Task: estimate the PBE result for trigonal MoTiC in P3m1, trigonal.
Answer: average volume per atom 12.6 Å^3/atom

Q: What does HSE06 give for As on the C site (site 2 of 6) in trigonal ZrSiC2 in P3m1, trigonal (substitution level 1/24) (remark: doubtful)?
A: The M_tot per cell is 1 μ_B.

Q: What does PBE give for hexagonal VBaSe3?
A: The electronic DOS in a window of about ±0.4 eV centered on the Fermi energy is 0.674 states/eV per atom, the electron spin polarization in an energy window around E_F is 61.96 % and the highest spin magnetic moment among all atomic sites is 1.067 μ_B.

Q: What does PBEsol give for the (100) surface of C54 TiGe2 in Fddd (3.7 Å film)?
A: The work function is 4.07 eV.

Task: estimate the HSE06 result for the (11-20) surface of beta-NaS in P63/mmc (8.9 Å film).
Answer: theoretical minimum direct band gap 2.571 eV

Q: What does PBE+D3(BJ) give for a freestanding sheet of orthorhombic ReMoSe4 in Pmma, orthorhombic (1-layer slab)?
A: The work function is 4.32 eV.

Q: What does PBEsol give for In on the Ge site in orthorhombic ordered TiSi0.5Ge0.5 in Pmmm, orthorhombic (substitution level 1/8)?
A: The ΔE_sub is 1.21 eV.

Task: estimate the PBE result for tetragonal RuTaN(100) surface in P4/nmm, tetragonal (6.0-Å-thick slab).
Answer: electronic DOS in a window of about ±0.2 eV centered on the Fermi energy 0.776 states/eV per atom